{"compound": "HfTi2Nb2N5", "space_group": "R3m", "system": "-3% [11-20] uniaxial strain", "method": "PBEsol", "density of states within about 0.2 eV of the Fermi level [states/eV per atom]": 0.374, "energy relative to the unstrained cell [meV/atom]": 12.39, "uniaxial stress, positive in tension [GPa]": -12.54}
{"compound": "YScGaN3", "space_group": "I4mm", "method": "PBEsol", "formation energy [eV per atom]": -1.26}
{"compound": "HfTi3O8", "space_group": "Immm", "method": "HSE06", "calculated band gap [eV]": 3.54}
{"compound": "MoSTe", "space_group": "R3m", "system": "+1.5% biaxial strain in the (0001) plane", "method": "PBE+D3(BJ)", "strain normal to the (0001) plane [%]": -0.872}
{"compound": "Cd3Ga2O6", "space_group": "R3m", "method": "PBE", "formation energy [eV per atom]": -1.22}
{"compound": "Co3Ag", "space_group": "Pmmm", "system": "+1.5% biaxial strain in the (001) plane", "method": "EAM (force field)", "volume [Å³ per atom]": 13.0}
{"compound": "SrCaTi2O6", "space_group": "R3m", "system": "on the lattice of BaCaTi2O6", "method": "PBEsol", "mean distance to the nearest neighbour [Å]": 2.003, "mean distance from the Sr site to its 12 nearest neighbours [Å]": 2.789}
{"compound": "Ga3AlSb3As", "space_group": "Amm2", "system": "(001) in-plane biaxial strain of +1.2%", "method": "r2SCAN", "calculated band gap [eV]": 0.18}